First-principles data

[RPBE] isolated Ru adatom on Ta(110) whose top layer contains Sn at a fraction of 1/4 (remark: not checked against measurements; probably depends on the cell's size; the added element's arrangement is assumed): adatom migration barrier for hopping in the most favourable direction = 1.388 eV
[GGA-PBEsol] isolated Cu adatom on Mo(110) whose top layer contains Ta at a fraction of 1/4 (remark: not checked against measurements; the added element's arrangement is assumed): adatom migration barrier for hopping in the most favourable direction = 0.404 eV
[r²SCAN+rVV10] isolated Cu adatom on Ru(0001) whose top layer contains Bi at a fraction of 1/4 (remark: not checked against measurements; the slab's magnetism may be an artefact; the clean slab's structure differs between functionals; the added element's arrangement is assumed): adatom migration barrier for hopping in the most favourable direction = 0.655 eV, activation energy for adatom exchange with a surface atom = 0.703 eV
[GGA-PBEsol] a single Ru adatom on one layer of pseudomorphic Ni on Cu(100) (remark: not checked against measurements; the adatom is metastable, as it's lower once it enters or rearranges the surface; the added element's arrangement is assumed): adatom migration barrier for hopping in the most favourable direction = 1.257 eV, activation energy for adatom exchange with a surface atom = 0.468 eV